DFT results

Q: What does r2SCAN meta-GGA give for Rb2Cu4Cm4S9 in C2/m?
A: The Rb 4p orbital occupancy per atom is 6.0, the centroid of the occupied Rb 4p PDOS (E_VBM = 0) is -10.98 eV, the Cu 3d orbital occupancy per atom is 9.7, the centroid of the occupied Cu 3d PDOS (E_VBM = 0) is -1.92 eV, the Cm 6d orbital occupancy per atom is 2.0 and the Cm 5f orbital occupancy per atom is 7.2.

Q: What does r2SCAN meta-GGA give for tetragonal LaFeRhP2 in I-4m2, #119?
A: The La 5d orbital occupancy per atom is 2.2, the centre of gravity of the occupied La 5d states with respect to the Fermi energy is -2.92 eV, the La 4f orbital occupancy per atom is 0.2, the centre of gravity of the occupied La 4f states with respect to the Fermi energy is -1.97 eV, the Fe 3d orbital occupancy per atom is 6.8 and the centre of gravity of the occupied Fe 3d states with respect to the Fermi energy is -2.53 eV.

Q: What does r2SCAN meta-GGA give for monoclinic GdBi4O8 in Cm, #8?
A: The Bi 6p orbital occupancy per atom is 1.3, the centre of gravity of the occupied Bi 6p states with respect to the Fermi energy is -4.45 eV, the O 2p orbital occupancy per atom is 5.0 and the centre of gravity of the occupied O 2p states with respect to the Fermi energy is -3.17 eV.

Q: What does r2SCAN meta-GGA give for rhombohedral Na8CeSi6O18 in R-3m, #166?
A: The Ce 5d orbital occupancy per atom is 1.4, the centroid of the occupied Ce 5d PDOS (E_VBM = 0) is -3.07 eV, the Ce 4f orbital occupancy per atom is 0.9, the centroid of the occupied Ce 4f PDOS (E_VBM = 0) is -1.48 eV, the Si 3p orbital occupancy per atom is 0.9 and the centroid of the occupied Si 3p PDOS (E_VBM = 0) is -4.03 eV.

Task: estimate the r2SCAN meta-GGA result for monoclinic MgGa2As2 in P2/m, #10.
Answer: Ga 4s orbital occupancy per atom 1.1, centre of gravity of the occupied Ga 4s states with respect to the Fermi energy -6.73 eV, Ga 4p orbital occupancy per atom 1.9, As 4s orbital occupancy per atom 1.6, centre of gravity of the occupied As 4s states with respect to the Fermi energy -11.04 eV and As 4p orbital occupancy per atom 4.1

Q: What does r2SCAN meta-GGA give for LaY2Ni in Pnma?
A: The Ni 3d orbital occupancy per atom is 8.8 and the centre of gravity of the occupied Ni 3d states with respect to the Fermi energy is -2.12 eV.

Task: estimate the r2SCAN meta-GGA result for monoclinic Ba5SrPd4 in C2/m, #12.
Answer: Ba 5p orbital occupancy per atom 6.0, centre of gravity of the occupied Ba 5p states with respect to the Fermi energy -14.19 eV, Pd 4d orbital occupancy per atom 9.7 and centre of gravity of the occupied Pd 4d states with respect to the Fermi energy -2.74 eV

Q: What does r2SCAN meta-GGA give for tetragonal FeSb2 in I4/mcm, #140?
A: The Fe 3d orbital occupancy per atom is 6.8, the centre of gravity of the occupied Fe 3d states with respect to the Fermi energy is -3.04 eV, the Sb 5s orbital occupancy per atom is 1.8, the centre of gravity of the occupied Sb 5s states with respect to the Fermi energy is -9.54 eV, the Sb 5p orbital occupancy per atom is 3.3 and the centre of gravity of the occupied Sb 5p states with respect to the Fermi energy is -3.90 eV.

Q: What does r²SCAN+U give for Ba3CrO5 in I4/mcm?
A: The Ba 5p orbital occupancy per atom is 5.9, the centroid of the occupied Ba 5p PDOS (E_VBM = 0) is -12.14 eV, the Cr 3d orbital occupancy per atom is 4.0, the centroid of the occupied Cr 3d PDOS (E_VBM = 0) is -3.66 eV, the O 2p orbital occupancy per atom is 5.1 and the centroid of the occupied O 2p PDOS (E_VBM = 0) is -3.10 eV.

Q: What does r2SCAN meta-GGA give for trigonal AgGaCr2O8 in P-3, #147?
A: The Cr 3d orbital occupancy per atom is 3.9, the centroid of the occupied Cr 3d PDOS (E_VBM = 0) is -4.44 eV, the O 2p orbital occupancy per atom is 4.7 and the centroid of the occupied O 2p PDOS (E_VBM = 0) is -3.02 eV.

Q: What does r²SCAN+rVV10 give for rhombohedral Pd3RhSe8 in R-3m, #166?
A: The Pd 4d orbital occupancy per atom is 8.7, the centre of gravity of the occupied Pd 4d states with respect to the Fermi energy is -3.92 eV, the Rh 4d orbital occupancy per atom is 7.9, the centre of gravity of the occupied Rh 4d states with respect to the Fermi energy is -2.56 eV, the Se 4p orbital occupancy per atom is 4.3 and the centre of gravity of the occupied Se 4p states with respect to the Fermi energy is -3.07 eV.

Task: estimate the r2SCAN meta-GGA result for orthorhombic LaY2Mg3Rh2Pt in Amm2, #38.
Answer: Rh 4d orbital occupancy per atom 8.6, centre of gravity of the occupied Rh 4d states with respect to the Fermi energy -2.30 eV, Pt 5d orbital occupancy per atom 9.3 and centre of gravity of the occupied Pt 5d states with respect to the Fermi energy -3.57 eV

Q: What does r2SCAN meta-GGA give for hexagonal Sr2Mg6Si3 in P-62m, #189?
A: The Si 3p orbital occupancy per atom is 4.3 and the centre of gravity of the occupied Si 3p states with respect to the Fermi energy is -2.03 eV.

Task: estimate the r2SCAN meta-GGA result for AgCu2TaS4 in I-42m.
Answer: Ag 4d orbital occupancy per atom 9.8, centroid of the occupied Ag 4d PDOS (E_VBM = 0) -3.61 eV, Cu 3d orbital occupancy per atom 9.7, centroid of the occupied Cu 3d PDOS (E_VBM = 0) -1.78 eV, Ta 5d orbital occupancy per atom 3.6 and S 3p orbital occupancy per atom 4.8

Q: What does r2SCAN meta-GGA give for trigonal La2Pd9Sn4 in P-3m1, #164?
A: The La 5d orbital occupancy per atom is 2.0, the centre of gravity of the occupied La 5d states with respect to the Fermi energy is -2.58 eV, the La 4f orbital occupancy per atom is 0.2, the centre of gravity of the occupied La 4f states with respect to the Fermi energy is -2.43 eV, the Pd 4d orbital occupancy per atom is 9.3 and the centre of gravity of the occupied Pd 4d states with respect to the Fermi energy is -3.13 eV.

Q: What does r²SCAN+U give for rhombohedral MgNiF6 in R-3, #148?
A: The Ni 3d orbital occupancy per atom is 7.7, the centroid of the occupied Ni 3d PDOS (E_VBM = 0) is -3.66 eV, the F 2p orbital occupancy per atom is 5.6 and the centroid of the occupied F 2p PDOS (E_VBM = 0) is -1.74 eV.

Q: What does r²SCAN+U give for triclinic Na3Ni2SnO6 in P-1, #2?
A: The Ni 3d orbital occupancy per atom is 8.1, the centroid of the occupied Ni 3d PDOS (E_VBM = 0) is -3.00 eV, the Sn 5s orbital occupancy per atom is 0.7, the centroid of the occupied Sn 5s PDOS (E_VBM = 0) is -6.54 eV, the Sn 5p orbital occupancy per atom is 0.9 and the centroid of the occupied Sn 5p PDOS (E_VBM = 0) is -4.24 eV.

Task: estimate the r2SCAN meta-GGA result for monoclinic K2GaF5 in C2/m, #12.
Answer: K 3p orbital occupancy per atom 6.0, centroid of the occupied K 3p PDOS (E_VBM = 0) -9.17 eV, Ga 4s orbital occupancy per atom 0.4, centroid of the occupied Ga 4s PDOS (E_VBM = 0) -4.61 eV, Ga 4p orbital occupancy per atom 0.6 and centroid of the occupied Ga 4p PDOS (E_VBM = 0) -2.62 eV

Q: What does r²SCAN+U give for monoclinic Y2AlVO6 in P2_1/c, #14?
A: The Y 4d orbital occupancy per atom is 1.2, the centroid of the occupied Y 4d PDOS (E_VBM = 0) is -4.59 eV, the Al 3p orbital occupancy per atom is 0.6, the centroid of the occupied Al 3p PDOS (E_VBM = 0) is -5.64 eV, the V 3d orbital occupancy per atom is 3.1 and the centroid of the occupied V 3d PDOS (E_VBM = 0) is -2.45 eV.

Task: estimate the r²SCAN+rVV10 result for monoclinic Rb2N2Te in C2/c, #15.
Answer: Te 5p orbital occupancy per atom 5.3 and centroid of the occupied Te 5p PDOS (E_VBM = 0) -0.25 eV

Task: estimate the r2SCAN meta-GGA result for ThNi2H2 in P6/mmm.
Answer: H 1s orbital occupancy per atom 1.1 and centre of gravity of the occupied H 1s states with respect to the Fermi energy -6.26 eV

Task: estimate the r2SCAN meta-GGA result for LaNiSn in Pnma.
Answer: Sn 5s orbital occupancy per atom 1.3, centre of gravity of the occupied Sn 5s states with respect to the Fermi energy -7.56 eV, Sn 5p orbital occupancy per atom 2.9 and centre of gravity of the occupied Sn 5p states with respect to the Fermi energy -2.39 eV

Q: What does r²SCAN+U give for orthorhombic KMoF6 in Immm, #71?
A: The K 3p orbital occupancy per atom is 6.0, the centroid of the occupied K 3p PDOS (E_VBM = 0) is -11.48 eV, the Mo 4d orbital occupancy per atom is 3.1, the centroid of the occupied Mo 4d PDOS (E_VBM = 0) is -5.48 eV, the F 2p orbital occupancy per atom is 5.5 and the centroid of the occupied F 2p PDOS (E_VBM = 0) is -4.28 eV.

Q: What does r2SCAN meta-GGA give for Sr2AcNpN4 in P2/m?
A: The Ac 6d orbital occupancy per atom is 1.5, the centroid of the occupied Ac 6d PDOS (E_VBM = 0) is -2.57 eV, the Ac 5f orbital occupancy per atom is 0.5, the centroid of the occupied Ac 5f PDOS (E_VBM = 0) is -2.71 eV, the Np 6d orbital occupancy per atom is 1.9 and the centroid of the occupied Np 6d PDOS (E_VBM = 0) is -2.70 eV.